| compound | space group | functional | adsorption energy of whole NH3 in r2SCAN [eV] |
|---|---|---|---|
| (0001) PbLa₂Br₂ surface | P3̄m1 | DFT-r2SCAN | -0.56 |
| (110) CsCl-type LaZn surface | - | DFT-r2SCAN | -0.73 |
| (101) HfMoSi surface | Pnma | DFT-r2SCAN | -1.37 |
| (100) antiperovskite La₃AlN surface | - | DFT-r2SCAN | -0.66 |
| (112̄1) Zr₃Cu₄Ge₂ surface | P6̄2m | DFT-r2SCAN | -1.38 |
| (010) BaIn surface | Cmcm | DFT-r2SCAN | -0.61 |
| (010) PrCoC₂ surface | Cc | DFT-r2SCAN | -0.80 |
| (201) Y₄GeTe₃ surface | Cmmm | DFT-r2SCAN | -1.03 |